Calculated properties

B1 ScP; PBEsol; DOS near EF (about ±0.4 eV) 0.141 states/eV per atom
CoNiFe₁₄N₄ in I4/mmm, No. 139; PBE; DOS near EF (about ±0.4 eV) 1.003 states/eV per atom; near-EF spin polarization -48.89 %; largest local spin magnetic moment μ_spin 2.967 μB; formation energy referenced to the P4/mmm phases of CoFe₇N₂ and NiFe₇N₂ 0.373 meV atom⁻¹
CoNi₃Si₈ in P4/mmm, No. 123; PBE; DOS near EF (about ±0.4 eV) 0.235 states/eV per atom
NbWMo2Se8 in Pmm2, neutral Mo vacancy (site 1 of 2), 24-atom cell; r2SCAN+D3(BJ); DOS near EF (about ±0.4 eV) 0.553 states/eV per atom
InGaAsSb in R3m; PBE; DOS near EF (about ±0.4 eV) 0.113 states/eV per atom
Ta2CN in Pmma, H substituting for N, 1 in 8; r2SCAN; DOS near EF (about ±0.4 eV) 0.448 states/eV per atom
D019 WCo₃ in P6₃/mmc, No. 194; PBE; DOS near EF (about ±0.4 eV) 0.837 states/eV per atom; near-EF spin polarization -6.24 %; largest local spin magnetic moment μ_spin 0.392 μB
TiC in P6₃/mmc, No. 194, neutral V_Ti defect, simulation box of 32 atoms; PBE; DOS near EF (about ±0.4 eV) 0.255 states/eV per atom
Ni8MgMn3Sn4 in Pm-3m; PBE; DOS near EF (about ±0.4 eV) 0.608 states/eV per atom; near-EF spin polarization -18.60 %; largest local spin magnetic moment μ_spin 3.537 μB; formation energy referenced to the Fm-3m phases of Ni₂MnSn and Ni₂MgSn 0.903 meV atom⁻¹
ordered In₀.₅Ga₀.₅Sb in Cm, No. 8, neutral V_Sb defect (next to 4 In and 2 Sb), simulation box of 32 atoms; r2SCAN; DOS near EF (about ±0.4 eV) 0.390 states/eV per atom
NbHfTe₄ in P-6m2, No. 187, As_Te defect (next to 3 Nb), 25% As doping; rev-vdW-DF2; DOS near EF (about ±0.4 eV) 0.620 states/eV per atom
NiCuAl2 in Cm, Fe substituting for Cu, 25% Fe; optB86b-vdW; DOS near EF (about ±0.4 eV) 0.357 states/eV per atom; near-EF spin polarization -12.88 %; net spin magnetic moment per cell 0.864 μB; largest local spin magnetic moment μ_spin 1.047 μB
Ti₂CSn MAX phase; LAK; DOS near EF (about ±0.4 eV) 0.422 states/eV per atom
SbAs₇ in Pm, No. 6, neutral Sb_As defect (site 5 of 7), simulation box of 64 atoms; PBE (remark: doubtful); DOS near EF (about ±0.4 eV) 0.142 states/eV per atom
Fe₅Rh₄Co in P4/m, No. 83; PW91 (remark: doubtful: the average over energy may be far from the value at the Fermi level itself, and can even change the other way); DOS near EF (about ±0.4 eV) 0.983 states/eV per atom; near-EF spin polarization -58.52 %
A15 Mo₃Ir, Pt_Ir defect, 25% Pt doping; PBE; DOS near EF (about ±0.4 eV) 1.085 states/eV per atom
Nb₆SnPb in Pm-3, No. 200, Zn_Sn defect, 1-in-4 replacement; PBEsol (remark: doubtful: the average over energy may be far from the value at the Fermi level itself, and can even change the other way); DOS near EF (about ±0.4 eV) 1.096 states/eV per atom
HfZrCN in R3m, neutral N interstitial, 28-atom cell; PBE; DOS near EF (about ±0.4 eV) 0.233 states/eV per atom
Mg₂AgZn in Fm-3m, No. 225, Cd_Ag defect, 1-in-8 replacement; PBEsol; DOS near EF (about ±0.4 eV) 0.307 states/eV per atom
NiMoP2 in P63/mmc; PBE+rVV10L; DOS near EF (about ±0.4 eV) 0.345 states/eV per atom
L12 Fe₃Pt; PBEsol+U; DOS near EF (about ±0.4 eV) 0.820 states/eV per atom; near-EF spin polarization -77.71 %; largest local spin magnetic moment μ_spin 3.205 μB [lab value: ordered moment = 2.7 μB (Cu3Au type, for Fe, 4.2 K, atomically ordered)]
ordered CoNiSi₀.₅Ge₀.₅ in Pm, No. 6; r2SCAN; DOS near EF (about ±0.4 eV) 0.533 states/eV per atom; near-EF spin polarization -30.23 %; largest local spin magnetic moment μ_spin 1.274 μB
SnSi₄CGe₄ in Cm, No. 8, neutral V_Si defect (site 4 of 4), simulation box of 30 atoms; BLYP; DOS near EF (about ±0.4 eV) 0.240 states/eV per atom
Ti₂HfCN₂ in P3m1, No. 156, substitutional vanadium on the Ti site (next to 3 C and 3 N), 25% V doping; PBEsol; DOS near EF (about ±0.4 eV) 0.383 states/eV per atom
WSiC₂ in P6₃mc, No. 186, Nb_W defect, 1-in-8 replacement; LDA; DOS near EF (about ±0.4 eV) 0.393 states/eV per atom
ordered Ga₀.₅Al₀.₅P₀.₅Sb₀.₅ in R3m, No. 160, Ge_Ga defect, 1-in-7 replacement; PBE; DOS near EF (about ±0.4 eV) 0.141 states/eV per atom
WRu₃O₈ in R-3, No. 148, F_O defect (next to 3 Ru), 6.25% F doping; PBEsol; DOS near EF (about ±0.4 eV) 0.584 states/eV per atom
TiNb₂TaC₄ in P2/m, No. 10; rev-vdW-DF2; DOS near EF (about ±0.4 eV) 0.342 states/eV per atom
Ca₆Pb₂NSe in Fm-3m, No. 225, S_Se defect, 1-in-4 replacement; PBEsol (remark: doubtful); DOS near EF (about ±0.4 eV) 0.348 states/eV per atom
Ti3Co3Ge2Si in P3, neutral Ge vacancy (next to 6 Co and 3 Ti), 27-atom cell; PW91; DOS near EF (about ±0.4 eV) 0.802 states/eV per atom
Mg₄P₂Se in P4/mmm, No. 123, Te_Se defect, 1-in-4 replacement; PBEsol; DOS near EF (about ±0.4 eV) 0.404 states/eV per atom
WHfO₄ in Cmmm, No. 65; vdW-DF-C09 (remark: doubtful); DOS near EF (about ±0.4 eV) 0.626 states/eV per atom